CaZnGa3 (space group I-4m2, no. 119) / PET-OMAD-S (machine-learned potential) (remark: without LO-TO splitting) / maximum zone-center phonon frequency (no LO-TO splitting): 241 cm⁻¹